First-principles data

| Crystal | Space group | Theory | Remark | net magnetization [μB per atom] |
|---|---|---|---|---|
| K2NiAs2 | Cmcm | r2SCAN | the magnetic order is undecided | 0.10 |
| Na2MgNb4O8 | P2/m | r2SCAN | - | 0.00 |
| PaS2I | Cmcm | r2SCAN+rVV10 | - | 0.00 |
| Mg17Si12 | I-43m | r2SCAN | - | 0.00 |